Computed values

| crystal | case | method | remark | energy relative to the polar form [meV per 5-atom cell] |
|---|---|---|---|---|
| α-In2Se3-type monolayer of In2SSe2 (S-In-Se-In-Se from the bottom) | the polar form is the one with its fourfold metal below, in a form with sixfold metals and the middle anion off-centre, on its own relaxed lattice | r²SCAN+rVV10 | not checked against measurements | -49.18 |
| α-In2Se3-type In2SeTe2 QL, atomic order Te-In-Se-In-Te (bottom first) | in a form that is polar, but stacked as AbBaC, on its own relaxed lattice | DFT (PBEsol) | not checked against measurements; the gap closes away from the polar form, so it's sensitive to the k-mesh | 16.65 |
| α-In2Se3-like monolayer Ga2Se3 | in a form with both metals fourfold, on the polar form's lattice | DFT (LDA) | not checked against measurements; the gap closes away from the polar form, so it's sensitive to the k-mesh | 92.08 |
| α-In2Se3-type Al2SSe2 QL, atomic order Se-Al-S-Al-Se (bottom first) | in a form that is polar, but stacked as AbBaC, on its own relaxed lattice | r²SCAN+rVV10 | not checked against measurements | 7.78 |
| an α-In2Se3-type monolayer of Ga2SSe2 (S-Ga-Se-Ga-Se from the bottom) | the polar form is the one with its fourfold metal below, in a form with sixfold metals and the middle anion centred (AbCaB), on its own relaxed lattice | r²SCAN+rVV10 | not checked against measurements | 363.27 |
| α-In2Se3-like monolayer Ga2O3 | six-coordinated metals, centred central anion, AbCaB sequence, ferroelectric-phase cell | DFT (LDA) | not checked against measurements | 73.75 |
| α-In2Se3-prototype monolayer AlInS2Se (top to bottom S-In-Se-Al-S) | reference: polar form with bottom tetrahedral metal, reversed-polarization form at its own equilibrium lattice constant | DFT (PBEsol) | not checked against measurements | -47.61 |
| an α-In2Se3-type monolayer of GaInS3 (S-Ga-S-In-S from the bottom) | the polar form is the one with its fourfold metal below, in a form with the polarity reversed, on its own relaxed lattice | DFT (PBEsol) | not checked against measurements | 428.76 |